Calculated properties

| Compound | System | Method | Remark | Transition-state level on the energy profile, with the gas-phase reactant as zero [eV] |
|---|---|---|---|---|
| the reaction (CH3)3CNH2* → CH3C(CH2)(CH3)NH2* + H* on Ru(0001) precovered with 2.9 PF3 per nm² | 1.02 nm² cell | rev-vdW-DF2 | this method missed its lab check on clean surfaces' barriers; any barrier to entering the layer is left out | -0.96 |
| CH₃OH* → CH₃* + OH* on C₆H₆-precovered Mo(110) (1.7 C₆H₆/nm²) | slab area 1.75 × 10⁻¹⁴ cm² per cell | rev-vdW-DF2 | this method missed its lab check on clean surfaces' barriers; the program warned about an electronic state; any barrier to entering the layer is left out | 0.22 |